First-principles data

1. MgAgInSn (Cm): DFT-HSE06 calculated band gap 0.0 eV
2. ScAl2N3 (P3m1), at 16 GPa: DFT-PBEsol calculated band gap 2.9 eV
3. Co₂Fe₃ (C2/m), ε_biax = +2.4% in the (001) plane, all other strains zero: DFT-HSE06 calculated band gap 0.0 eV
4. Ti₂MoVN₄ (P3m1), at the lattice parameters of Cr₂MoVN₄: DFT-HSE06 calculated band gap 0.0 eV
5. Al₈As₇N (F-43m): DFT-HSE06 calculated band gap 0.4 eV
6. CaAg2AlS4 (I-42m): PBEsol+D3(BJ)+SOC calculated band gap 0.0 eV
7. MgMoN2 (P63/mmc), at 3 GPa: DFT-r2SCAN calculated band gap 0.9 eV
8. BeHg₃Te₂S₂ (Cmm2): DFT-PBEsol (remark: doubtful: the gap is so narrow that the bands may be crossed or inverted) calculated band gap 0.0 eV
9. Y₂N (I4₁/amd): DFT-HSE06 calculated band gap 0.0 eV
10. In₂BiSe (R-3m), at the lattice parameters of In₂BiTe: DFT-HSE06 calculated band gap 0.0 eV
11. CuIr₃ (Cmmm), uniaxially strained by -2.4% along [100]: DFT-HSE06 calculated band gap 0.0 eV
12. BaRa₃F₈ (Pm-3m): DFT-HSE06 calculated band gap 8.0 eV
13. CsAgPdO₂ (C2/m): WC (remark: doubtful: the gap is so narrow that the bands may be crossed or inverted) calculated band gap 0.1 eV
14. GeAs₂Te₄ (R-3m): GW (G0W0 from r2SCAN) (remark: doubtful) calculated band gap 0.4 eV
15. YLaInSn (F-43m), at the lattice parameters of CaLaInSn: DFT-r2SCAN calculated band gap 0.0 eV
16. Cr4N (Cmmm), at 2.5 GPa: DFT-PBEsol calculated band gap 0.0 eV
17. HgPb₂Sn₃Te₆ (C2/m): DFT-HSE06 calculated band gap 0.0 eV
18. Ga2SiSe (I-42d): DFT (LDA) calculated band gap 1.0 eV
19. LaTeF (P-6m2): TASK calculated band gap 1.7 eV
20. LaLuSi₂O₇ (C2): DFT (LDA) calculated band gap 4.5 eV
21. Sc₂IrAg (Immm): DFT-PBEsol calculated band gap 0.0 eV
22. Sn₃SeTe₂ (Immm), at the lattice parameters of Pb₃SeTe₂: DFT-HSE06 calculated band gap 0.3 eV
23. AlCd (P-6m2), 1/1 superlattice: DFT (LDA) calculated band gap 0.0 eV
24. Ba3Ti2S7 (I4/mmm), at 1 GPa: HISS (remark: doubtful) calculated band gap 0.9 eV
25. CaMg₅Se₆ (C2/m), -0.5% (100) biaxial strain: DFT-HSE06 calculated band gap 3.0 eV
26. Cu2CdHfSe2Te2 (Fmm2), +0.5% biaxial strain in the (001) plane: DFT-HSE06 calculated band gap 1.6 eV
27. mercuric cyanamide (P2₁/c): DD-r2SCANH calculated band gap 3.9 eV
28. Ru₂Ni (P-3m1), ε_biax = +2.4% in the (0001) plane, all other strains zero: HISS calculated band gap 0.0 eV
29. C54 TiSi2 (Fddd), +1% biaxial strain in the (010) plane: HISS calculated band gap 0.0 eV [experiment: unstrained TiSi2 (face-centred orthorhombic, Fddd): band gap = 0 eV (a metal, no gap)]
30. GaAl₃SbAs₃ (R3m): DFT-HSE06 calculated band gap 1.1 eV
31. TiAu2Zn (P4/mmm): DFT-r2SCAN calculated band gap 0.0 eV
32. TaNb₂Pd₃ (P4/mmm): DFT-HSE06 calculated band gap 0.0 eV